[r2SCAN+rVV10] CN2Pb (Pnma): density = 6.61 g/cm³, energy above competing phases = 53 meV/atom, cohesive energy = 5.07 eV/atom; vs experiment: density 6.8 g/cm³
[HSE06, as a correction to r2SCAN+rVV10] O9Te4 (R-3), (0001) surface: ionisation energy by HSE06 = 7.37 eV, electron affinity by HSE06 at the most stable face = 3.65 eV
[r2SCAN+U] BiMn16Si15O48 (P1) (remark: the magnetic order is undecided): net moment = 0.01 μB/atom
[DFT (r2SCAN)] Ir5Y6 (Immm), (011) surface: surface energy = 1.46 J/m2
[HSE06+D3] BK3P2 (C2/c): calculated band gap = 2.45 eV
[hybrid DFT (HSE06)] CdMnAl4Se8 (P-4): calculated least direct gap = 3.19 eV
[DFT (r2SCAN)] Cu9Sn2Y (P4/mbm), (310) surface: surface energy = 1.39 J/m2
[r2SCAN+U] F19Fe10O (Amm2), (115) surface (remark: may be polar): surface energy = 0.68 J/m2